First-principles data

At the r²SCAN level, a dilute Sn solute in Hf2Zr2N3 [C2/m] shows an enthalpy of solution of Sn of 4.00 eV, a Sn dissolution enthalpy under solute-saturated conditions of 5.38 eV and a volume change per Sn solute atom of 5.3 Å³. At the r²SCAN level, a dilute Sn solute in PtGe₂ (platinum germanide) [Pnnm] shows an enthalpy of solution of Sn of 0.12 eV, a Sn dissolution enthalpy under solute-saturated conditions of 0.31 eV, a volume change per Sn solute atom of 7.5 Å³ and a binding energy Eb of the Sn–vacancy pair of 0.28 eV. At the r²SCAN level, a dilute Sn solute in intermetallic Fe₅Ir₄ [I4/mmm] shows an enthalpy of solution of Sn of 0.24 eV, a Sn dissolution enthalpy under solute-saturated conditions of 0.55 eV and a volume change per Sn solute atom of 5.4 Å³. At the r²SCAN level, a dilute Sn solute in ScZr₃N (scandium zirconium nitride) [Pm3̄m] shows an enthalpy of solution of Sn of -1.42 eV, a Sn dissolution enthalpy under solute-saturated conditions of 0.30 eV and a volume change per Sn solute atom of -2.3 Å³.